First-principles data

When La2AgAu (space group Pmn21) is calculated with r2SCAN, the DOS at E<sub>F</sub> with SOC is 0.62 per eV per atom.
When YNiGaAl<sub>3</sub> (space group Cmcm, No. 63) is calculated with r2SCAN, the electric field gradient V<sub>zz</sub> at Y is 5.63 ×10²¹ V/m², the yttrium electric field gradient (EFG) asymmetry parameter is 0.12, the electric field gradient V<sub>zz</sub> at Ni is -2.17 ×10²¹ V/m², the nickel electric field gradient (EFG) asymmetry parameter is 0.82, the magnitude of the Ni quadrupole coupling constant is 8.51 MHz and the highest nuclear quadrupole resonance frequency of nickel is 4.70 MHz.